Calculated properties

1. SnAg3Ca4 (space group R-3m): r2SCAN meta-GGA plasma frequency ω_p 4.14 eV, v_F,rms 6.26 ×10⁵ m/s, λ × ρ_0 19.9 ×10⁻¹⁶ Ω m², minimum plasma frequency 4.10 eV, largest principal value of ω_p 4.20 eV, electrical resistivity times electron mean free path (ρ·λ) for transport along the best axis 19.6 ×10⁻¹⁶ Ω m²
2. ZrSc2YN4 (space group R3m): r2SCAN meta-GGA plasma frequency ω_p 4.23 eV, v_F,rms 7.45 ×10⁵ m/s, λ × ρ_0 20.8 ×10⁻¹⁶ Ω m², minimum plasma frequency 2.94 eV, largest principal value of ω_p 4.75 eV, electrical resistivity times electron mean free path (ρ·λ) for transport along the best axis 16.8 ×10⁻¹⁶ Ω m²
3. Os2NbTa3 (space group Cmmm): r2SCAN meta-GGA plasma frequency ω_p 4.22 eV, v_F,rms 6.23 ×10⁵ m/s, λ × ρ_0 18.4 ×10⁻¹⁶ Ω m², minimum plasma frequency 3.86 eV, largest principal value of ω_p 4.43 eV, electrical resistivity times electron mean free path (ρ·λ) for transport along the best axis 16.3 ×10⁻¹⁶ Ω m²
4. Al5Ag3 (space group C2/m): r2SCAN meta-GGA plasma frequency ω_p 7.01 eV, v_F,rms 9.98 ×10⁵ m/s, λ × ρ_0 10.6 ×10⁻¹⁶ Ω m², minimum plasma frequency 6.25 eV, largest principal value of ω_p 7.74 eV, electrical resistivity times electron mean free path (ρ·λ) for transport along the best axis 8.86 ×10⁻¹⁶ Ω m²
5. AlZnAu (space group Fddd): r2SCAN meta-GGA plasma frequency ω_p 6.84 eV, v_F,rms 9.94 ×10⁵ m/s, λ × ρ_0 11.1 ×10⁻¹⁶ Ω m², minimum plasma frequency 6.29 eV, largest principal value of ω_p 7.32 eV, electrical resistivity times electron mean free path (ρ·λ) for transport along the best axis 9.87 ×10⁻¹⁶ Ω m²
6. GaCuPd6 (space group P4/mmm): r2SCAN meta-GGA plasma frequency ω_p 5.26 eV, v_F,rms 3.99 ×10⁵ m/s, λ × ρ_0 8.45 ×10⁻¹⁶ Ω m², minimum plasma frequency 5.22 eV, largest principal value of ω_p 5.32 eV, electrical resistivity times electron mean free path (ρ·λ) for transport along the best axis 8.40 ×10⁻¹⁶ Ω m²
7. Pt9Pd2Nb (space group P4/mmm): r2SCAN meta-GGA plasma frequency ω_p 4.20 eV, v_F,rms 3.03 ×10⁵ m/s, λ × ρ_0 9.62 ×10⁻¹⁶ Ω m², minimum plasma frequency 3.54 eV, largest principal value of ω_p 4.49 eV, electrical resistivity times electron mean free path (ρ·λ) for transport along the best axis 8.74 ×10⁻¹⁶ Ω m²
8. BiPt4Pd4 (space group I4/mmm): r2SCAN meta-GGA plasma frequency ω_p 4.68 eV, v_F,rms 3.80 ×10⁵ m/s, λ × ρ_0 9.57 ×10⁻¹⁶ Ω m², minimum plasma frequency 4.45 eV, largest principal value of ω_p 5.12 eV, electrical resistivity times electron mean free path (ρ·λ) for transport along the best axis 7.99 ×10⁻¹⁶ Ω m²
9. Sn2ZnAuSr (space group I-4m2): r2SCAN meta-GGA plasma frequency ω_p 4.74 eV, v_F,rms 9.41 ×10⁵ m/s, λ × ρ_0 21.6 ×10⁻¹⁶ Ω m², minimum plasma frequency 3.99 eV, largest principal value of ω_p 5.07 eV, electrical resistivity times electron mean free path (ρ·λ) for transport along the best axis 19.5 ×10⁻¹⁶ Ω m²
10. Bi2BaRb2O7 (space group I4/mmm): r2SCAN meta-GGA plasma frequency ω_p 0.81 eV, v_F,rms 1.43 ×10⁵ m/s, λ × ρ_0 173 ×10⁻¹⁶ Ω m², minimum plasma frequency 0.15 eV, largest principal value of ω_p 0.99 eV, electrical resistivity times electron mean free path (ρ·λ) for transport along the best axis 120 ×10⁻¹⁶ Ω m²
11. V2CrSr3O9 (space group P-3m1): r2SCAN+U plasma frequency ω_p 2.01 eV, v_F,rms 2.99 ×10⁵ m/s, λ × ρ_0 38.8 ×10⁻¹⁶ Ω m², minimum plasma frequency 1.71 eV, largest principal value of ω_p 2.15 eV, electrical resistivity times electron mean free path (ρ·λ) for transport along the best axis 34.7 ×10⁻¹⁶ Ω m²
12. Bi3AuSe2 (space group P-3m1): r2SCAN+rVV10 plasma frequency ω_p 3.15 eV, v_F,rms 5.11 ×10⁵ m/s, λ × ρ_0 27.2 ×10⁻¹⁶ Ω m², minimum plasma frequency 1.51 eV, largest principal value of ω_p 3.71 eV, electrical resistivity times electron mean free path (ρ·λ) for transport along the best axis 20.2 ×10⁻¹⁶ Ω m²
13. TaIrAl (space group I4mm): r2SCAN meta-GGA plasma frequency ω_p 4.66 eV, v_F,rms 4.75 ×10⁵ m/s, λ × ρ_0 11.5 ×10⁻¹⁶ Ω m², minimum plasma frequency 4.26 eV, largest principal value of ω_p 5.38 eV, electrical resistivity times electron mean free path (ρ·λ) for transport along the best axis 10.2 ×10⁻¹⁶ Ω m²
14. AlAg5Mg4 (space group P4/mmm): r2SCAN meta-GGA plasma frequency ω_p 7.39 eV, v_F,rms 12.2 ×10⁵ m/s, λ × ρ_0 11.4 ×10⁻¹⁶ Ω m², minimum plasma frequency 7.12 eV, largest principal value of ω_p 7.53 eV, electrical resistivity times electron mean free path (ρ·λ) for transport along the best axis 10.6 ×10⁻¹⁶ Ω m²
15. CdBeZr (space group Cmcm): r2SCAN meta-GGA plasma frequency ω_p 3.26 eV, v_F,rms 4.45 ×10⁵ m/s, λ × ρ_0 21.7 ×10⁻¹⁶ Ω m², minimum plasma frequency 1.87 eV, largest principal value of ω_p 4.01 eV, electrical resistivity times electron mean free path (ρ·λ) for transport along the best axis 13.9 ×10⁻¹⁶ Ω m²
16. Sn9Mg2Ba3 (space group Immm): r2SCAN meta-GGA plasma frequency ω_p 3.23 eV, v_F,rms 6.04 ×10⁵ m/s, λ × ρ_0 31.6 ×10⁻¹⁶ Ω m², minimum plasma frequency 2.36 eV, largest principal value of ω_p 4.49 eV, electrical resistivity times electron mean free path (ρ·λ) for transport along the best axis 18.8 ×10⁻¹⁶ Ω m²
17. Pt6FeTa2 (space group C2/m): r2SCAN meta-GGA plasma frequency ω_p 2.88 eV, v_F,rms 3.47 ×10⁵ m/s, λ × ρ_0 22.4 ×10⁻¹⁶ Ω m², minimum plasma frequency 2.16 eV, largest principal value of ω_p 3.56 eV, electrical resistivity times electron mean free path (ρ·λ) for transport along the best axis 15.5 ×10⁻¹⁶ Ω m²
18. WZr5 (space group Cm): r2SCAN meta-GGA plasma frequency ω_p 3.67 eV, v_F,rms 3.10 ×10⁵ m/s, λ × ρ_0 12.0 ×10⁻¹⁶ Ω m², minimum plasma frequency 3.09 eV, largest principal value of ω_p 4.39 eV, electrical resistivity times electron mean free path (ρ·λ) for transport along the best axis 8.58 ×10⁻¹⁶ Ω m²
19. AgRuLa2 (space group P2/m): r2SCAN meta-GGA plasma frequency ω_p 4.04 eV, v_F,rms 5.20 ×10⁵ m/s, λ × ρ_0 16.3 ×10⁻¹⁶ Ω m², minimum plasma frequency 3.64 eV, largest principal value of ω_p 4.66 eV, electrical resistivity times electron mean free path (ρ·λ) for transport along the best axis 12.9 ×10⁻¹⁶ Ω m²
20. Al2CrV5 (space group I4/mmm): r2SCAN meta-GGA plasma frequency ω_p 2.63 eV, v_F,rms 2.42 ×10⁵ m/s, λ × ρ_0 18.7 ×10⁻¹⁶ Ω m², minimum plasma frequency 1.60 eV, largest principal value of ω_p 3.01 eV, electrical resistivity times electron mean free path (ρ·λ) for transport along the best axis 14.5 ×10⁻¹⁶ Ω m²
21. Zn3Pd12W (space group P4/mmm): r2SCAN meta-GGA plasma frequency ω_p 3.35 eV, v_F,rms 3.07 ×10⁵ m/s, λ × ρ_0 16.5 ×10⁻¹⁶ Ω m², minimum plasma frequency 2.04 eV, largest principal value of ω_p 3.85 eV, electrical resistivity times electron mean free path (ρ·λ) for transport along the best axis 13.4 ×10⁻¹⁶ Ω m²
22. Au4MgY2Si3 (space group P-4m2): r2SCAN meta-GGA plasma frequency ω_p 4.20 eV, v_F,rms 6.61 ×10⁵ m/s, λ × ρ_0 19.9 ×10⁻¹⁶ Ω m², minimum plasma frequency 3.79 eV, largest principal value of ω_p 4.39 eV, electrical resistivity times electron mean free path (ρ·λ) for transport along the best axis 18.1 ×10⁻¹⁶ Ω m²
23. Ga2Rh2Mg (space group P4/mbm): r2SCAN meta-GGA plasma frequency ω_p 5.12 eV, v_F,rms 7.28 ×10⁵ m/s, λ × ρ_0 14.2 ×10⁻¹⁶ Ω m², minimum plasma frequency 4.60 eV, largest principal value of ω_p 5.36 eV, electrical resistivity times electron mean free path (ρ·λ) for transport along the best axis 13.6 ×10⁻¹⁶ Ω m²
24. Ni2PtS4 (space group Imma): r2SCAN meta-GGA plasma frequency ω_p 2.28 eV, v_F,rms 3.13 ×10⁵ m/s, λ × ρ_0 32.0 ×10⁻¹⁶ Ω m², minimum plasma frequency 2.11 eV, largest principal value of ω_p 2.52 eV, electrical resistivity times electron mean free path (ρ·λ) for transport along the best axis 26.8 ×10⁻¹⁶ Ω m²
25. perovskite NiDyO3 (space group Pnma): r2SCAN+U plasma frequency ω_p 2.10 eV, v_F,rms 3.79 ×10⁵ m/s, λ × ρ_0 44.9 ×10⁻¹⁶ Ω m², minimum plasma frequency 1.96 eV, largest principal value of ω_p 2.19 eV, electrical resistivity times electron mean free path (ρ·λ) for transport along the best axis 39.3 ×10⁻¹⁶ Ω m²
26. ZnAu2Ca8 (space group Cm): r2SCAN meta-GGA plasma frequency ω_p 2.24 eV, v_F,rms 3.06 ×10⁵ m/s, λ × ρ_0 32.5 ×10⁻¹⁶ Ω m², minimum plasma frequency 1.95 eV, largest principal value of ω_p 2.50 eV, electrical resistivity times electron mean free path (ρ·λ) for transport along the best axis 27.7 ×10⁻¹⁶ Ω m²
27. Cu5PdY6 (space group Cmmm): r2SCAN meta-GGA plasma frequency ω_p 4.45 eV, v_F,rms 5.26 ×10⁵ m/s, λ × ρ_0 13.8 ×10⁻¹⁶ Ω m², minimum plasma frequency 4.34 eV, largest principal value of ω_p 4.63 eV, electrical resistivity times electron mean free path (ρ·λ) for transport along the best axis 12.7 ×10⁻¹⁶ Ω m²
28. InMg5Sc2 (space group Amm2): r2SCAN meta-GGA plasma frequency ω_p 3.58 eV, v_F,rms 4.26 ×10⁵ m/s, λ × ρ_0 18.2 ×10⁻¹⁶ Ω m², minimum plasma frequency 3.45 eV, largest principal value of ω_p 3.73 eV, electrical resistivity times electron mean free path (ρ·λ) for transport along the best axis 16.0 ×10⁻¹⁶ Ω m²
29. Cu2Ti3V(PO4)6 (space group P1): r2SCAN+U plasma frequency ω_p 0.24 eV, v_F,rms 0.34 ×10⁵ m/s, λ × ρ_0 320 ×10⁻¹⁶ Ω m², minimum plasma frequency 0.11 eV, largest principal value of ω_p 0.36 eV, electrical resistivity times electron mean free path (ρ·λ) for transport along the best axis 145 ×10⁻¹⁶ Ω m²
30. In3ZrY2 (space group P4/mmm): r2SCAN meta-GGA plasma frequency ω_p 3.96 eV, v_F,rms 4.64 ×10⁵ m/s, λ × ρ_0 16.5 ×10⁻¹⁶ Ω m², minimum plasma frequency 2.96 eV, largest principal value of ω_p 4.37 eV, electrical resistivity times electron mean free path (ρ·λ) for transport along the best axis 13.5 ×10⁻¹⁶ Ω m²
31. La2RuPdN (space group P4/mmm): r2SCAN meta-GGA plasma frequency ω_p 4.46 eV, v_F,rms 6.52 ×10⁵ m/s, λ × ρ_0 16.6 ×10⁻¹⁶ Ω m², minimum plasma frequency 3.48 eV, largest principal value of ω_p 5.96 eV, electrical resistivity times electron mean free path (ρ·λ) for transport along the best axis 9.83 ×10⁻¹⁶ Ω m²
32. Sc2Ir2Ga3Ge (space group Cm): r2SCAN meta-GGA plasma frequency ω_p 4.28 eV, v_F,rms 4.90 ×10⁵ m/s, λ × ρ_0 14.0 ×10⁻¹⁶ Ω m², minimum plasma frequency 3.54 eV, largest principal value of ω_p 5.13 eV, electrical resistivity times electron mean free path (ρ·λ) for transport along the best axis 9.98 ×10⁻¹⁶ Ω m²